First-principles data

Task: estimate the DFT (LDA) result for the (0 0 1) face of Sc3GeTe2 in Fddd, orthorhombic (12.0 Å thick layer).
Answer: work function 3.91 eV

Task: estimate the DFT-HSE06 result for the (010) surface of Y2Rh2In in Immm (11.6 Å film).
Answer: density of states within about 0.2 eV of the Fermi level 0.490 states/eV per atom

Task: estimate the DFT-PBEsol result for Bi replacing Ge (Bi_Ge) (site 2 of 3) in Ca2Pt3PdGe4 in C222, orthorhombic (sublattice concentration 1/12).
Answer: substitution energy 1.21 eV

Q: What does DFT-PBEsol give for a (110) film of IrCu (about 8 Å thick ({110} on the underlying tetragonal axes), with Ag for the outermost Cu)?
A: The work function is 5.18 eV.

Q: What does r2SCAN+SOC give for the (1 1 0) face of Hf2ZnSi in P2_1/m, monoclinic (8.9 Å thick layer) (remark: doubtful: it includes the strain energy of another functional's geometry)?
A: The surface energy is 2.50 J/m².

Q: What does DFT-r2SCAN give for MnCoAl in P4/nmm, tetragonal?
A: The volume is 11.4 Å³ per atom.

Task: estimate the DFT-PBEsol result for Al replacing Si (Al_Si) (site 7 of 8) in RuCoNi6Si8 in Pm, monoclinic (sublattice concentration 1/16).
Answer: substitution energy 0.25 eV

Task: estimate the vdW-DF3-opt1 result for a neutral Hf interstitial in Hf2TaS5Te in P3m1 (36-atom cell, from the pure elements) (remark: doubtful: it includes the strain energy of another functional's geometry).
Answer: formation energy -1.59 eV

Q: What does r2SCAN+SOC give for LaY3Zn3Ga in R3m, rhombohedral (remark: doubtful: it includes the strain energy of another functional's geometry)?
A: The energy of mixing from La4Zn3Ga and Y4Zn3Ga in the R-3m structure is 22.30 meV/atom.

Q: What does DFT-PBEsol give for YInSe3 in R3c, rhombohedral?
A: The calculated smallest direct gap is 1.178 eV.

Q: What does DFT-HSE06 give for the (10-10) face of Ag2PbMnCl6 in R-3, rhombohedral (7.7 Å thick layer)?
A: The surface energy is 0.08 J/m².

Task: estimate the DFT-r2SCAN result for the (101) surface of Sr6Sb3O2 in I4/mmm (14.6 Å film).
Answer: surface energy 0.57 J/m²

Task: estimate the HSE06+D3(BJ) result for a sheet of TaMo3S4Se4 in Pm (2 layers).
Answer: calculated band gap 0.00 eV

Q: What does HSE06+D3(BJ) give for Nb2MoVS8 in P-6m2, hexagonal?
A: The elastic constant C13 is 11.63 GPa, the elastic constant C33 is 78.57 GPa, the elastic constant C44 is 18.27 GPa, the largest spin moment on one atom is 1.067 μB and the Poisson's ratio (Hill average) is 0.244.

Q: What does DFT (LDA) give for the (1 0 0) face of YRu2GeSi in I4mm, tetragonal (4.2 Å thick layer)?
A: The calculated band gap is 0.00 eV.

Q: What does DFT-PBEsol give for TiNb4WC4 in P-1, triclinic?
A: The density of states within about 0.4 eV of the Fermi level is 0.413 states/eV per atom.

Q: What does DFT-PBEsol give for RuCo2GeSi2 in P4mm, tetragonal?
A: The density of states within about 0.4 eV of the Fermi level is 0.575 states/eV per atom, the spin polarisation near the Fermi level is -15.66 % and the largest spin moment on one atom is 0.568 μB.

Task: estimate the r2SCAN+D3(BJ) result for La2HfO5 in Cmcm.
Answer: calculated widest gap near the Fermi level 3.992 eV and calculated gap between filled and empty levels 3.992 eV

Task: estimate the DFT-HSE06 result for the (1 0 0) face of Ta4CoSi in I422, tetragonal (9.2 Å thick layer).
Answer: work function 3.43 eV

Task: estimate the SCAN+rVV10 result for a neutral missing Al atom (v_Al) (site 1 of 3) in InAl3PAs3 in P3m1, trigonal (32-site supercell) (remark: doubtful: the moment doesn't fit the electron count, so bands are partly filled on this k-mesh).
Answer: net spin moment of the cell 1.556 μB and largest spin moment on one atom 0.206 μB

Task: estimate the DFT-r2SCAN result for Pd2Se3 in R-3c, rhombohedral.
Answer: density of states within about 0.4 eV of the Fermi level 0.507 states/eV per atom

Task: estimate the r2SCAN+SOC result for PtCu5 in P4/mmm, tetragonal.
Answer: density of states within about 0.4 eV of the Fermi level 0.380 states/eV per atom

Q: What does r2SCAN+D3(BJ) give for the (1 0 0) face of MgBeSn2As4 in I-4, tetragonal (11.6 Å thick layer)?
A: The calculated band gap is 0.96 eV.

Q: What does DFT-HSE06 give for a neutral missing Bi atom (v_Bi) in SrAuBi in P6_3mc, hexagonal (24-site supercell)?
A: The calculated gap between filled and empty levels is 0.000 eV.